Computed values

Crystal & System & Theory & Remark & Change on doping in the vacuum-level step (polarization's positive face minus polarization's negative face) [eV] \\
\hline
polar o-phase (Pca21) Hf0.5Zr0.5O2 (001) film with 6 layers of metal ions and vacuum on both sides & c polar axis, Hf and Zr ordered in alternate planes, 1×2 lateral cell, 2 pairs of OH⁻ (positive face) and H⁺ (negative face), 2 Dy at Hf sites plus 1 O vacancy per 53 Å² cell, dopants in the surface cation layer of the positive face & LDA on r²SCAN+rVV10 geometries & not checked against measurements; includes a lasting rearrangement of the host; sensitive to the arrangement of H & -0.21 \\
polar o-phase (Pca21) Hf0.5Zr0.5O2 (001) film with 6 layers of metal ions and vacuum on both sides & c polar axis, Hf and Zr ordered in alternate planes, 1×2 lateral cell, 2 pairs of OH⁻ (positive face) and H⁺ (negative face), 1 Ba at Hf sites plus 1 O vacancy per 53 Å² cell, dopants in the surface cation layer of the negative face & r²SCAN+rVV10 & not checked against measurements; sensitive to the arrangement of H & -0.53 \\
polar o-phase (Pca21) Hf0.5Zr0.5O2 (111) film with 6 layers of metal ions and vacuum on both sides & polar axis c, Hf and Zr in alternate planes, with 1 × (OH⁻ added on the positive face and H⁺ added on the negative face), doped with 2 Gd for Hf and 1 O vacancy per 45 Å² cell, dopants in the outermost cation layer at the polarization's negative face & LDA on r²SCAN+rVV10 geometries & not checked against measurements; includes a lasting rearrangement of the host; sensitive to the arrangement of H & 0.72 \\
polar o-phase (Pca21) Hf0.5Zr0.5O2 (001) film with 6 layers of metal ions and vacuum on both sides & polar axis c, Hf and Zr in alternate planes, 1×2 cell, with 2 × (OH⁻ added on the positive face and H⁺ added on the negative face), doped with 1 N for O and 1 F for O per 53 Å² cell, dopants in the outermost cation layer at the polarization's positive face & r²SCAN+rVV10 & not checked against measurements; includes a lasting rearrangement of the host; sensitive to the arrangement of H & -0.52 \\